formula  symmetry  expt.  theory  result
MoSeTe  P63mc  -  optB88-vdW  calculated lowest direct bandgap 1.092 eV
Pd  Fm-3m  shear modulus 43.5 GPa (fcc), Young's modulus 117 GPa (fcc), C11 227 GPa (cubic, single crystal, 298 K, adiabatic), C12 176.1 GPa (0 K, adiabatic)  WC  electronic DOS in a window of about ±0.2 eV centered on the Fermi energy 2.150 states/eV per atom; average vF 2.950 10⁵ m/s; G_Hill 56.18 GPa; Young's modulus (Voigt–Reuss–Hill average) 154.2 GPa; stiffness matrix element C11 241.7 GPa; stiffness matrix element C12 180.2 GPa